BaGa2H2 (P-3m1) | r2SCAN+rVV10 | intraband plasma frequency maximised over crystal directions 1.39 eV | ω_p,mid/ω_p,min 1.3
rhombohedral Ti2CO (R-3m, no. 166) | r2SCAN+rVV10 | intraband plasma frequency maximised over crystal directions 6.55 eV | range of the plasma energy ħω_p over all directions (highest minus lowest) 3.15 eV
tetragonal La3Cu4P4O2 (I4/mmm, no. 139) | r2SCAN+rVV10 | intraband plasma frequency maximised over crystal directions 3.23 eV | range of the plasma energy ħω_p over all directions (highest minus lowest) 2.21 eV
hexagonal KMo3S6 (P-62m, no. 189) | r2SCAN+rVV10 | intraband plasma frequency maximised over crystal directions 2.37 eV | range of the plasma energy ħω_p over all directions (highest minus lowest) 0.84 eV
orthorhombic Sr2PtGaGe2 (Imm2, no. 44) | r2SCAN+rVV10 | intraband plasma frequency maximised over crystal directions 4.30 eV | range of the plasma energy ħω_p over all directions (highest minus lowest) 1.38 eV
rhombohedral Sr2Ag2Te (R-3m, no. 166) | r2SCAN+rVV10 | intraband plasma frequency maximised over crystal directions 3.72 eV | range of the plasma energy ħω_p over all directions (highest minus lowest) 1.32 eV
hexagonal Sr2Ca3Ga5Si5 (P-6m2, no. 187) | r2SCAN+rVV10 | intraband plasma frequency maximised over crystal directions 3.87 eV | range of the plasma energy ħω_p over all directions (highest minus lowest) 1.51 eV
tetragonal Re2Al (I4/mmm, no. 139) | r2SCAN+rVV10 | intraband plasma frequency maximised over crystal directions 5.12 eV | range of the plasma energy ħω_p over all directions (highest minus lowest) 0.71 eV
rhombohedral HgTl3 (R-3m, no. 166) | r2SCAN+rVV10 | intraband plasma frequency maximised over crystal directions 9.15 eV | range of the plasma energy ħω_p over all directions (highest minus lowest) 1.48 eV
hexagonal Sr3Pt2Bi2I (P6_3/mmc, no. 194) | r2SCAN+rVV10 | intraband plasma frequency maximised over crystal directions 3.33 eV | ω_p,mid/ω_p,min 8.0
Na2Bi5 (P4/mbm) | r2SCAN+rVV10 | intraband plasma frequency maximised over crystal directions 9.17 eV | range of the plasma energy ħω_p over all directions (highest minus lowest) 2.92 eV
hexagonal Ba3RhN3 (P6_3/m, no. 176) | r2SCAN+rVV10 | intraband plasma frequency maximised over crystal directions 3.10 eV | range of the plasma energy ħω_p over all directions (highest minus lowest) 2.48 eV
Y2Tl2C (P-3m1) | r2SCAN+rVV10 | intraband plasma frequency maximised over crystal directions 4.91 eV | range of the plasma energy ħω_p over all directions (highest minus lowest) 3.10 eV
Ca2Tl8N (P-3m1) | r2SCAN+rVV10 | intraband plasma frequency maximised over crystal directions 5.38 eV | range of the plasma energy ħω_p over all directions (highest minus lowest) 4.01 eV
rhombohedral Li4Ir2PdPt2 (R-3m, no. 166) | r2SCAN+rVV10 | intraband plasma frequency maximised over crystal directions 7.40 eV | range of the plasma energy ħω_p over all directions (highest minus lowest) 6.53 eV
trigonal K3Au4Zn5 (P-3m1, no. 164) | r2SCAN+rVV10 | intraband plasma frequency maximised over crystal directions 6.06 eV | range of the plasma energy ħω_p over all directions (highest minus lowest) 4.27 eV